{"formula": "SnGeCSi5", "sg": "No. 16", "case": "uniaxial [001] strain of +3%", "xc": "LDA", "density of states N(E) averaged over approximately EF ± 0.2 eV [states/eV per atom]": 0.169}
{"formula": "IrB2", "sg": "No. 59", "case": "P = 15 GPa", "xc": "WC", "density of states N(E) averaged over approximately EF ± 0.2 eV [states/eV per atom]": 0.260}
{"formula": "Au2InSn", "sg": "P4/mmm", "xc": "AM05+SOC", "density of states N(E) averaged over approximately EF ± 0.2 eV [states/eV per atom]": 0.412}
{"formula": "Ca2MgAg4In3", "sg": "No. 115", "xc": "PBEsol", "density of states N(E) averaged over approximately EF ± 0.2 eV [states/eV per atom]": 0.526}